{"formula": "antipolar orthorhombic (Pbca) ZrO2", "case": "clamped to the polar phase's (011) plane at 0% biaxial strain, in its own lowest orientation", "xc": "DFT-PBEsol", "remark": "not checked against measurements", "ΔE vs. polar Pca21 film [meV per formula unit]": -10.8}
{"formula": "bilayer of BiTeI (I-Bi-Te from the bottom) on BiTeI (Te-Bi-I from the bottom) in AbC BcA stacking", "case": "stacking listed bottom to top, anions in uppercase", "xc": "r2SCAN+rVV10", "remark": "not checked against measurements", "VBM relative to the vacuum level above (at 0.24 of the way from Γ to K) [eV]": -5.771, "VBM weight on layer 1 from the bottom [%]": 50, "VBM weight on layer 2 from the bottom [%]": 50, "vacuum-aligned CBM at the Gamma point (top-side vacuum reference) [eV]": -4.047, "CBM weight on layer 1 from the bottom [%]": 50, "CBM weight on layer 2 from the bottom [%]": 50}
{"formula": "a single Ir adatom on diamond(111), with one H on each top C atom", "xc": "transition-state theory on rev-vdW-DF2", "remark": "the same calculation in r2SCAN+rVV10 missed its lab check on barriers; it has partly or wholly broken a bond of the surface; the prefactor is assumed, and may be tenfold off", "jump rate per path along the easiest diffusion direction at 25 °C [s⁻¹]": 4.6e-07, "jump rate per path along the easiest diffusion direction at 100 °C [s⁻¹]": 0.0040, "jump rate per path along the easiest diffusion direction at 250 °C [s⁻¹]": 140, "jump rate per path along the easiest diffusion direction at 400 °C [s⁻¹]": 47000}
{"formula": "W_6 on bare La2O3(0001) (hexagonal phase)", "case": "energetically preferred flat adsorption geometry", "xc": "r2SCAN+rVV10", "remark": "the flat form isn't level", "shortest W-W distance in the cluster [Å]": 2.31, "d_min(O_surf) [Å]": 2.00, "qB(cluster) [e]": 1.03, "ms of the cluster (Hirshfeld, net) [μB]": 0.0, "adhesion energy from a single-point free-cluster reference at the supported geometry (positive if bound) [eV]": 10.39}
{"formula": "In-vacancy defect close to the Al2O3-on-In0.5Ga0.5As(001) interface (In0.5Ga0.5As termination: As)", "case": "8.4 Å toward the In0.5Ga0.5As interior from interface 2, at the lower, As-terminated (001) face of In0.5Ga0.5As against Al2O3, 4 As neighbour shell", "xc": "HISS", "remark": "one site in one model; the defect moves or rebonds away from this site; not converged with the cell's size; the same calculation in HSE06 missed its lab check", "effective U for charge state +2 [eV]": -0.41, "effective U for charge state +1 [eV]": 0.91}
{"formula": "amorphous In-Ga oxide (In:Ga = 1:5)", "case": "O atom (bonded to 4 Ga; to 3 Ga without the defect; 3.64 Å from the defect) at an O vacancy holding one H (charge -1; as H on metal; the missing O was bonded to 3 Ga; nearest metals Ga at 1.9 Å, Ga at 2.1 Å, Ga at 2.2 Å, Ga at 3.2 Å and Ga at 3.3 Å)", "xc": "HSE06 on r2SCAN geometries", "remark": "such values missed their lab check; a learned potential made the glass; metals trap two of the electrons, and in HSE06 such forms are almost never as stable as charge +1; the sign means little, as η is near 1", "¹⁷O C_Q [MHz]": -1.87}
{"formula": "single manganese adatom at an A-type step, with its square microfacet, on Pd(111)", "xc": "transition-state theory on RPBE with PBEsol's prefactor", "remark": "the same calculation in r2SCAN+rVV10 missed its lab check on barriers; the slab's magnetism may be an artefact", "terrace site-to-site jump frequency per path at 25 °C [s⁻¹]": 5.2e+10, "terrace site-to-site jump frequency per path at 100 °C [s⁻¹]": 1.1e+11}
{"formula": "rutile SnO2", "case": "Cr on the Sn site, total spin moment of 2 μB in the +2 charge state and 1 μB in the +1 charge state", "xc": "DD-r2SCAN", "remark": "the spin is unsure", "ΔQ (+2/+1) [amu^½ Å]": 3.48, "ΔR_max between charge states +2 and +1 [Å]": 0.20}
{"formula": "Al(dmap)(CH3) adsorbed on Al/Cu-terminated η2-CuAl(001) (axes b < c < a)", "case": "dmap: 1-dimethylamino-2-propoxide", "xc": "RPBE//rev-vdW-DF2", "remark": "the same calculation in rev-vdW-DF2 missed its lab check", "formation energy relative to Al(s), CH4(g), H2O(g), NH3(g) and H2(g) [eV]": 4.76}
{"formula": "*BF2 → *BF + *F over Ir(100)", "xc": "r2SCAN+rVV10//rev-vdW-DF2", "remark": "the same calculation in rev-vdW-DF2 missed its lab check", "Ea from the adsorbed reactant [eV]": 0.70}
{"formula": "the reaction Rh(EtCp)(CO)2* + O* → Rh(EtCp)(CO)* + CO2* on Rh(111) precovered with 7.6 O per nm²", "case": "1.57 nm² cell", "xc": "r2SCAN+rVV10//rev-vdW-DF2", "remark": "the same calculation in rev-vdW-DF2 missed its lab check on clean surfaces' barriers; the layer rearranges into a higher form than its reference, and a lower one may exist; the layer has a lower arrangement that the search missed; the search may have missed a lower arrangement of the layer; the slab's lower magnetic state isn't used", "activation energy Ea (reference: reactants adsorbed separately) [eV]": 1.05}
{"formula": "a-GaZnO (Ga:Zn = 5:1)", "case": "Ga atom (neighbours O at 1.89, 1.95, 1.95, 1.99 and 2.02 Å; nearest metal Ga at 2.92 Å; 1.82 Å from the defect) at an O vacancy (charge +2; the missing O was bonded to 3 Ga; nearest metals Ga at 1.8 Å, Ga at 1.9 Å, Ga at 2.6 Å, Ga at 3.2 Å and Ga at 3.3 Å)", "xc": "LAK ΔSCF on r2SCAN geometries", "remark": "not checked against measurements; a learned potential made the glass; includes a lasting rearrangement of the glass; without the cell's charged background, about 0.2 eV higher per unit of positive charge", "Ga 2p core-level shift (CLS) from the mean Ga binding energy in the pristine film [eV]": 0.39}
{"formula": "gaseous IrBr3", "case": "name: iridium tribromide", "xc": "binary-encounter-Bethe (BEB) theory on G0W0 levels//ωB97X-D3(BJ)", "remark": "not checked against measurements", "Maxwellian-averaged ionization rate coefficient at an electron temperature of 2 eV [m³/s]": 7.2e-16, "Maxwellian-averaged ionization rate coefficient at an electron temperature of 3 eV [m³/s]": 5.6e-15, "Maxwellian-averaged ionization rate coefficient at an electron temperature of 5 eV [m³/s]": 3.3e-14, "Maxwellian-averaged ionization rate coefficient at an electron temperature of 10 eV [m³/s]": 1.6e-13}
{"formula": "Al", "sg": "Fm-3m", "case": "Pt randomly substituted for Al, concentration of 2.9 per 100 host sites", "xc": "DFT-PBEsol", "density of states at the Fermi level [states/(eV atom)]": 0.40}
{"formula": "an N vacancy with added O near the interface of HfO2 on GaN(0001)", "case": "1.5 Å into the GaN from interface 1, the Ga face, (0001), of GaN against HfO2", "xc": "HISS", "remark": "one site in one model; shallow levels aren't counted; its depth differs with its charge", "lowest-energy charge state with the Fermi level at the GaN valence band edge [e]": 1, "q(EF = E_CBM), GaN [e]": -1}
{"formula": "normal Si-O bond at the orthorhombic Hf0.5Zr0.5O2(100)/amorphous SiO2 interface", "case": "0.1 Å into the amorphous SiO2 from interface 2, total charge 0, reaction: among the atoms of Si-O + H2, a step that breaks Si-O and H-H and forms Zr-O, Si-H and O-H", "xc": "r2SCAN + transition-state theory with a kT/h prefactor", "remark": "one path at one site in one model; a more direct path may be much lower; not checked against measurements", "log10 of the ZPE-corrected forward rate constant in s⁻¹ at 125 °C": -22.5, "log10 of the ZPE-corrected forward rate constant in s⁻¹ at 400 °C": -7.8, "log10 of the ZPE-corrected reverse rate constant in s⁻¹ at 125 °C": 4.0, "log10 of the ZPE-corrected reverse rate constant in s⁻¹ at 400 °C": 7.9}
{"formula": "Ge(100)-(2×1), with one H on each dimer atom", "case": "etch step (*Ge)GeBr3 → *GeBr + GeBr2(g) (GeBr2 leaving; once the site has reacted with 2 HBr), 1.28 nm² cell", "xc": "r2SCAN+rVV10", "remark": "may include the relief of strain in an etched pit", "interatomic distance between the newly bonded Ge and Br atoms in the product [Å]": 2.40}
{"formula": "an N vacancy near the interface of Si3N4 on GaN(1-100)", "case": "1.3 Å into the amorphous Si3N4 from interface 2, at a site bonded to 3 Si", "xc": "TASK", "remark": "one site in one model; shallow levels aren't counted; the defect moves or rebonds away from this site", "lowest-energy charge state with the Fermi level at the GaN valence band edge [e]": 3, "q(EF = E_CBM), GaN [e]": 1}
{"formula": "amorphous In-Ga-Zn oxide (In:Ga:Zn = 10:1:1)", "case": "O atom (neighbours In at 2.06 Å (which has 5 O), In at 2.09 Å (6 O), In at 2.09 Å (6 O); 2.95 Å from the defect) at an O vacancy (charge 0; the missing O was bonded to 4 In; nearest metals In at 1.7 Å, In at 2.0 Å, In at 2.5 Å, In at 2.9 Å and Zn at 3.7 Å)", "xc": "DFT-r2SCAN", "remark": "such values missed their lab check; a learned potential made the glass", "¹⁷O C_Q [MHz]": 4.86, "electric field gradient asymmetry parameter": 0.74}
{"formula": "Al3Ti", "sg": "I4/mmm", "case": "titanium antisite on the aluminum site paired with aluminum interstitial, lowest-energy configuration found, D0_22 structure", "xc": "r2SCAN + dilute-defect thermodynamics", "remark": "not checked against measurements; uses lower magnetic states in which it wasn't relaxed", "effective defect formation energy E_f,eff from the local Arrhenius slope of concentration at 300 °C, stoichiometric compound [eV]": 3.57, "apparent activation energy of defect formation at 300 °C for a 0.2 at.% Al excess [eV]": 4.57, "apparent activation energy of defect formation at 300 °C for a 0.2 at.% Ti excess [eV]": 2.57}
{"formula": "beta-Si3N4", "sg": "P63/m", "case": "Bi on the Si site, charge -2, spin 1/2, about Cs symmetry, nucleus: Si with 4 N at 1.67 to 1.78 Å, 3.46 Å from the atom with the most spin, mean of 2 alike", "xc": "DD-PBE0 on HSE06 geometries", "remark": "the isotropic part lacks core polarization", "²⁹Si isotropic hf coupling (Axx + Ayy + Azz)/3 [MHz]": 1.72, "²⁹Si anisotropic HFCC A_aniso (A∥ = A_iso + 2A_aniso) [MHz]": -1.19}
{"formula": "the reaction AlCpCl2* → AlCpCl* + Cl* on Al/Cu-terminated θ-CuAl2(101)", "xc": "rev-vdW-DF2", "length of the breaking Al-Cl bond in the transition state [Å]": 2.99, "magnitude of the TS imaginary frequency with the slab atoms held fixed [1/cm]": 71, "q_Bader(ads) at the TS [e]": -0.42, "ZPE correction to Ea,fwd [eV]": 0.00}
{"formula": "a regular Si-Si bond with added H and Cl near the interface of Si4O5N2 on Si(001)", "case": "1.0 Å into the Si from interface 1", "xc": "DFT-r2SCAN", "remark": "one site in one model; the defect moves or rebonds away from this site; not checked against measurements", "energy of the passivation reaction with H2 and Cl2 molecules as atom reservoirs, Fermi level at the mid-gap of Si, exothermic < 0 [eV]": -1.33, "passivation reaction energy (negative if exothermic) from HCl (Fermi level at mid-gap of Si) [eV]": -0.36}
{"formula": "HfZrO4", "sg": "Pc", "case": "Si on the Hf site neighboring an O vacancy, polar orthorhombic phase, Hf and Zr in alternate (001) planes, charge -1, spin 1/2, on the O site with 2 Hf and 1 Zr at a mean 2.11 Å, about C1 symmetry, nucleus: O with 1 Si at 1.73 Å, 1 Hf at 2.09 Å and 1 Zr at 2.28 Å, 1.73 Å from the atom with the most spin", "xc": "PBEsol on HSE06 geometries", "Fermi contact hyperfine coupling a_iso of ¹⁷O [MHz]": -11.8, "¹⁷O dipolar hyperfine coupling T (A∥ = a_iso + 2T) [MHz]": -4.93, "integrated spin magnetization in the atom's Voronoi volume [electrons]": 0.035}